When a short-circuited RhAl/PbZr0.5Ti0.5O3/RhAl (001) heterostructure with Rh-terminated RhAl and with PbZr0.5Ti0.5O3 in the tetragonal P4mm phase (17 cation planes thick, ending in PbO, ordered alloy, CsCl-type RhAl strained to fit the film, abrupt single-domain model) is calculated with LDA on r2SCAN+rVV10 geometries (remark: the same calculation in HSE06 missed its lab check; the electrode is strained by up to 5.2%), the φ_Bn at the interface where P points from the electrode into the film is 1.21 eV, the electron injection barrier at the electrode to which the polarization points is 0.73 eV, the hole barrier Φ_h at the interface with negative bound polarization charge is 1.13 eV and the hole injection barrier at the electrode to which the polarization points is 1.61 eV.

We ran TASK on r2SCAN+rVV10 geometries on a polar tetragonal (P4mm) PbZr0.5Ti0.5O3(001) slab between the (001) faces of two short-circuited gold electrodes (16 cation planes thick, ending in (Zr,Ti)O2 below and PbO above, ordered alloy, fcc Au strained to fit the film, abrupt single-domain model, polarized away from the top interface) (remark: the same calculation in HSE06 missed its lab check; sensitive to the k-mesh) and found that its φ_Bn at the interface where P points from the electrode into the film is 2.78 eV, its electron injection barrier at the electrode to which the polarization points is 0.90 eV, its hole barrier Φ_h at the interface with negative bound polarization charge is 0.65 eV and its hole injection barrier at the electrode to which the polarization points is 2.53 eV.

We ran PBEsol with a finer k-mesh on r2SCAN+rVV10 geometries on a slab of hexagonal wurtzite Al0.86Sc0.14N(0001) in contact on both sides with the N-terminated surface of short-circuited MoN(0001) electrodes (single-domain ordered alloy film of 8 cation planes, less abundant cation in zigzag chains, atomically sharp contacts to NiAs-type MoN strained to the film) (remark: the same calculation in HSE06 missed its lab check; an electrode reconstructed; sensitive to spin) and found that its φ_Bn at the interface where P points from the electrode into the film is 2.34 eV, its electron injection barrier at the electrode to which the polarization points is 3.03 eV, its hole barrier Φ_h at the interface with negative bound polarization charge is 1.08 eV and its hole injection barrier at the electrode to which the polarization points is 0.38 eV.

When a wurtzite-phase Al0.67Sc0.33N (0001) layer between two grounded Ti-terminated TiN (111) contacts (8 cation planes thick, ordered alloy with zigzag chains of the rarer cation, rock-salt TiN strained to fit the film, single domain, with 1/3 O added for each outermost cation at its top interface, polarized toward the top interface) is calculated with PBEsol on r2SCAN+rVV10 geometries (remark: the same calculation in HSE06 missed its lab check; the electrode is strained by up to 5.6%), the φ_Bn at the interface where P points from the electrode into the film is 0.49 eV, the electron injection barrier at the electrode to which the polarization points is 1.30 eV, the hole barrier Φ_h at the interface with negative bound polarization charge is 2.38 eV and the hole injection barrier at the electrode to which the polarization points is 1.58 eV.

We ran PBEsol on r2SCAN+rVV10 geometries on an orthorhombic (Pca2_1) Hf0.5Zr0.5O2(001) ferroelectric capacitor with N-terminated TiN(111) electrodes at zero bias (8 cation layers thick, ordered alloy, rock-salt TiN strained to match the film, abrupt interfaces, single domain, polarization referenced to cubic fluorite, 1/2 extra O per outermost cation at the top interface, polarization pointing away from that interface) (remark: the same calculation in HSE06 missed its lab check; an electrode reconstructed) and found that its φ_Bn at the interface where P points from the electrode into the film is 2.81 eV, its electron injection barrier at the electrode to which the polarization points is 3.99 eV, its hole barrier Φ_h at the interface with negative bound polarization charge is 1.27 eV and its hole injection barrier at the electrode to which the polarization points is 0.09 eV.

When the bottom Pt(111) / wurtzite Al0.67Sc0.33N (0001) / top Au(111) capacitor at short circuit (8 cation planes thick, ordered alloy with zigzag chains of the rarer cation, fcc Pt and fcc Au strained to fit the film, abrupt single-domain model, polarized toward the top interface) is calculated with LDA on r2SCAN+rVV10 geometries (remark: the same calculation in HSE06 missed its lab check), the φ_Bn at the interface where P points from the electrode into the film is 1.42 eV, the electron injection barrier at the electrode to which the polarization points is 1.13 eV, the hole barrier Φ_h at the interface with negative bound polarization charge is 1.22 eV and the hole injection barrier at the electrode to which the polarization points is 1.50 eV.

When a shorted capacitor of tetragonal (P42/nmc) ZrO2 (100) between N-ended TiN(111) electrodes (8 cation planes thick, clamped to the polar phase's lattice, pseudocubic indices, fourfold axis in the plane along the polar phase's long axis, rock-salt TiN strained to fit the film, abrupt single-domain model) is calculated with RPBE on r2SCAN+rVV10 geometries (remark: the same calculation in HSE06 missed its lab check; an electrode reconstructed), the two-interface average electron barrier Φ_e is 1.60 eV and the average p-type Schottky barrier height of the two interfaces is 2.54 eV.

When a shorted capacitor of polar (Pca21) Hf0.5Zr0.5O2 (001) between Zr-ended ZrB2(0001) electrodes (8 cation planes thick, ordered alloy, AlB2-type ZrB2 strained to fit the film, abrupt single-domain model, polarization counted from cubic fluorite) is calculated with r2SCAN+rVV10 (remark: the same calculation in HSE06 missed its lab check; the film became distorted at an interface), the φ_Bn at the interface where P points from the electrode into the film is 1.02 eV and the electron injection barrier at the electrode to which the polarization points is 0.31 eV.

When a shorted capacitor of polar (Pca21) ZrO2 (001) on Ti-ended TiN(111) and under Mo(110) (8 cation planes thick, rock-salt TiN and bcc Mo strained to fit the film, abrupt single-domain model, polarization counted from cubic fluorite, polarized away from the top interface) is calculated with HSE06 band edges on the r2SCAN+rVV10 line-up (remark: this method missed its lab check; a band edge is near the Fermi level in r2SCAN+rVV10, so carriers may spill into the film; electrons in the film probably pin an interface's barrier), the φ_Bn at the interface where P points from the electrode into the film is 1.75 eV, the electron injection barrier at the electrode to which the polarization points is 0.64 eV, the hole barrier Φ_h at the interface with negative bound polarization charge is 3.82 eV and the hole injection barrier at the electrode to which the polarization points is 4.93 eV.

When an orthorhombic (Pca2_1) ZrO2(001) ferroelectric capacitor with N-terminated HfN(111) electrodes at zero bias (NaCl-type HfN strained onto a film of 8 cation planes, sharp-interface monodomain model, polarization relative to the cubic CaF₂-type structure) is calculated with RPBE on r2SCAN+rVV10 geometries (remark: the same calculation in HSE06 missed its lab check; an electrode reconstructed), the φ_Bn at the interface where P points from the electrode into the film is 1.72 eV, the electron injection barrier at the electrode to which the polarization points is 1.88 eV, the hole barrier Φ_h at the interface with negative bound polarization charge is 2.23 eV and the hole injection barrier at the electrode to which the polarization points is 2.07 eV.

When a shorted capacitor of polar (Pca21) HfO2 (001) between Mo(110) electrodes (8 cation planes thick, bcc Mo strained to fit the film, abrupt single-domain model, polarization counted from cubic fluorite, with 1/2 O removed for each outermost cation at its top interface, polarized toward the top interface) is calculated with RPBE on r2SCAN+rVV10 geometries (remark: the same calculation in HSE06 missed its lab check), the φ_Bn at the interface where P points from the electrode into the film is 1.62 eV, the electron injection barrier at the electrode to which the polarization points is 0.92 eV, the hole barrier Φ_h at the interface with negative bound polarization charge is 2.90 eV and the hole injection barrier at the electrode to which the polarization points is 3.61 eV.

When a metal-ferroelectric-metal stack of (111)-oriented Pca2_1 Hf0.5Zr0.5O2 and Rh(111) electrodes at zero bias (6 cation planes thick, ordered alloy, fcc Rh strained to fit the film, abrupt single-domain model, polarization counted from cubic fluorite, with 1/2 O removed for each outermost cation at its top interface, polarized toward the top interface) is calculated with r2SCAN+rVV10 (remark: the same calculation in HSE06 missed its lab check), the φ_Bn at the interface where P points from the electrode into the film is 1.99 eV, the electron injection barrier at the electrode to which the polarization points is 1.87 eV, the hole barrier Φ_h at the interface with negative bound polarization charge is 2.60 eV and the hole injection barrier at the electrode to which the polarization points is 2.72 eV.

When a shorted capacitor of wurtzite Al0.67Sc0.33N (0001) between W(110) electrodes (8 cation planes thick, ordered alloy with zigzag chains of the rarer cation, bcc W strained to fit the film, abrupt single-domain model, with 1/3 N removed for each outermost cation at its top interface, polarized toward the top interface) is calculated with RPBE on r2SCAN+rVV10 geometries (remark: the same calculation in HSE06 missed its lab check), the φ_Bn at the interface where P points from the electrode into the film is 0.85 eV, the electron injection barrier at the electrode to which the polarization points is 1.00 eV, the hole barrier Φ_h at the interface with negative bound polarization charge is 2.14 eV and the hole injection barrier at the electrode to which the polarization points is 1.98 eV.

When a (001)-oriented polar orthorhombic Hf0.5Zr0.5O2 film (space group Pca2_1) between two short-circuited RuAl(110) electrodes (8 cation planes thick, ordered alloy, CsCl-type RuAl strained to fit the film, abrupt single-domain model, polarization counted from cubic fluorite, with 1/2 O removed for each outermost cation at its top interface, polarized toward the top interface) is calculated with LDA on r2SCAN+rVV10 geometries (remark: the same calculation in HSE06 missed its lab check), the φ_Bn at the interface where P points from the electrode into the film is 1.36 eV, the electron injection barrier at the electrode to which the polarization points is 1.33 eV, the hole barrier Φ_h at the interface with negative bound polarization charge is 2.64 eV and the hole injection barrier at the electrode to which the polarization points is 2.67 eV.

We ran HSE06 band edges on the r2SCAN+rVV10 line-up on a polar tetragonal (P4mm) BaTiO3(001) slab between the (001) faces of two short-circuited platinum electrodes (17 cation planes (TiO2 termination), fcc Pt in-plane strained to match the film, abrupt single-domain, top-side terminal cations entirely replaced by Nb, P up with the top interface on its head side) (remark: this method missed its lab check) and found that its φ_Bn at the interface where P points from the electrode into the film is 0.81 eV, its electron injection barrier at the electrode to which the polarization points is 1.10 eV, its hole barrier Φ_h at the interface with negative bound polarization charge is 2.53 eV and its hole injection barrier at the electrode to which the polarization points is 2.24 eV.

We ran spin-polarized r2SCAN+rVV10 on geometries relaxed without spin on a shorted MIM capacitor with a wurtzite Al0.67Sc0.33N(0001) dielectric and Pt(111) electrodes (thickness 8 cation planes, zigzag-ordered alloy, fcc Pt electrode strained to the film, abrupt single-domain model, top-interface electrode layer adjacent to the film made entirely of Mo, polarization oriented away from the top interface) (remark: the same calculation in HSE06 missed its lab check; an electrode reconstructed) and found that its φ_Bn at the interface where P points from the electrode into the film is 0.79 eV, its electron injection barrier at the electrode to which the polarization points is 2.28 eV, its hole barrier Φ_h at the interface with negative bound polarization charge is 2.62 eV and its hole injection barrier at the electrode to which the polarization points is 1.14 eV.